{"compound": "KCN5O2", "space_group": "Cc, #9", "system": "-1.5% (001) biaxial strain", "method": "DD-RSH-CAM", "calculated energy gap [eV]": 6.6}
{"compound": "HfZrMoS6", "space_group": "P312, #149", "method": "TPSS", "remark": "doubtful: a missing or small moment may come from starting with too little spin, or none", "average DOS within approximately ±0.4 eV of the Fermi level [states/eV per atom]": 0.636}
{"compound": "C2H6Se6", "space_group": "P21/c, #14", "method": "SevenNet-0 (machine-learned potential)", "remark": "doubtful: it includes the strain energy of another functional's geometry", "heat of formation [eV atom⁻¹]": 0.2}
{"compound": "NbPtS3Se", "space_group": "P3m1, #156", "method": "r2SCAN+rVV10", "volume per atom [A^3/atom]": 20}
{"compound": "Ta3Si5C8", "space_group": "P3m1", "method": "hybrid DFT (HSE06)", "remark": "doubtful: it includes the strain energy of another functional's geometry", "heat of formation [eV atom⁻¹]": 0.0}
{"compound": "Au3GaTe4", "space_group": "I-42m, #121", "method": "vdW-DF-cx", "average DOS within approximately ±0.2 eV of the Fermi level [states/eV per atom]": 0.557}
{"compound": "MgNi5Sn", "space_group": "P4/mmm, #123", "method": "hybrid DFT (HSE06)", "average DOS within approximately ±0.2 eV of the Fermi level [states/eV per atom]": 0.557, "G_Hill [GPa]": 52.97, "E_Hill [GPa]": 141.0, "elastic stiffness constant C11 [GPa]": 164.3, "elastic stiffness constant C12 [GPa]": 125.0, "elastic stiffness constant C13 [GPa]": 116.7}
{"compound": "Ti2InN", "space_group": "R3m", "method": "PBEsol+DMFT", "highest long-lived on-site d-electron moment in the paramagnetic (PM) phase [Bohr magnetons]": 0.120, "instantaneous d-shell moment (maximum over sites) [Bohr magnetons]": 1.565, "quasi-particle mass in units of the bare band mass": 1.201}
{"compound": "SiGe5O12", "space_group": "Cm, #8", "system": "at a pressure of 4.5 GPa", "method": "optPBE-vdW", "calculated energy gap [eV]": 3.7}
{"compound": "PmPo", "space_group": "Fm-3m", "method": "vdW-DF", "remark": "without LO-TO splitting", "highest optical phonon frequency at Γ [cm-1]": 114}
{"compound": "NbRu3O8", "space_group": "C2/m, #12", "system": "at a pressure of 10 GPa", "method": "DFT (r2SCAN)", "length of lattice vector a [Å]": 9.066, "length of lattice vector b [Å]": 6.077, "lattice constant c [Å]": 4.564, "ρ_calc [g cm⁻³]": 6.923, "avg. NN distance r_NN [Å]": 1.941, "min. Nb–1NN distance [Å]": 1.957}
{"compound": "C6H14N2Te10", "space_group": "P-1", "system": "-1.6% uniaxial strain along [100]", "method": "r2SCAN+D3(BJ)", "calculated energy gap [eV]": 0.8}